DFT results

When CO adsorbed on bare Si(111), with adatoms and rest atoms (2×2) (coverage 0.65 per nm², reacted: its C on 2 Si, inserted into a surface bond, and in the surface 1 Si-Si bond opened) is calculated with r2SCAN+rVV10 (remark: this method missed its lab check; other products may be lower), the energy change on reactive adsorption of the gas-phase molecule (negative if exothermic) is -0.67 eV.